DFT results

According to r²SCAN ΔSCF, an In atom (neighbours O at 2.10, 2.12, 2.20, 2.21, 2.24 and 2.35 Å; nearest metal In at 3.14 Å; 2.74 Å from the defect) at interstitial H (charge +1; as a hydroxyl; nearest metals In at 2.5 Å, Ga at 2.7 Å, In at 2.7 Å, In at 2.9 Å and Ga at 2.9 Å) in a-InGaZnO (In:Ga:Zn = 2:1:2) (remark: not checked against measurements; a learned potential made the glass; without the cell's charged background, about 0.2 eV higher per unit of positive charge) has a ΔE_B(In 3d) with respect to the pristine-film In average of 0.22 eV.